Calculations on an atomically thin sheet of monoclinic SnZrS<sub>4</sub> (P2/m) (2 layers) with HSE03 yield an electron affinity χ of 6.22 eV.
Calculations on the (11-20) surface of rhombohedral ZnSiCS (R3m) (6.6 Å film) with PBEsol+D3(BJ) yield an electron affinity χ of 3.80 eV.
With r²SCAN+rVV10, we obtain for the (111) surface of cubic Rb<sub>2</sub>Se (4.6 Å film) an electron affinity χ of 1.04 eV.
Calculations on an atomically thin sheet of CdI2-type SnSe<sub>2</sub> (4 layers) with HSE06@PBE yield an electron affinity χ of 5.15 eV. In the lab, SnSe2 (P-3m1) shows an electron affinity of 5.18 eV (n-type).
Calculations on a thin film exposing the (100) face of GeSiN<sub>2</sub>O (about 10 Å thick (on the ordered crystal's own axes)) with PBE0@PBE yield an electron affinity χ of 2.99 eV.
With PBE0@PBE, we obtain for a sheet of BiSbTe3 (P21/m) (2 layers) an electron affinity χ of 3.97 eV.
Calculations on the (010) surface of orthorhombic Ga<sub>3</sub>P<sub>2</sub>As (Imm2) (17.8 Å film) with HSE06@PBE yield an electron affinity χ of 3.87 eV.
With PBE+D3(BJ), we obtain for an atomically thin sheet of monoclinic HfSSe (C2/m) (3 layers) an electron affinity χ of 5.13 eV.
With GGA-PBEsol, we obtain for the (100) surface of GaAl3N4 (Pmn21) (7.8 Å film) an electron affinity χ of 3.29 eV.
With HSE, we obtain for the (110) surface of ScAlN2 (P4/mmm) (4.3 Å film) an electron affinity χ of 2.15 eV.
With GGA-PBE, we obtain for the (100) surface of orthorhombic Cd<sub>4</sub>PbSe<sub>5</sub> (Imm2) (6.6 Å film) an electron affinity χ of 3.92 eV.
Calculations on the (11-20) surface of rhombohedral Hg<sub>4</sub>CdS<sub>5</sub> (R3m) (6.2 Å film) with GGA-PBEsol yield an electron affinity χ of 4.58 eV.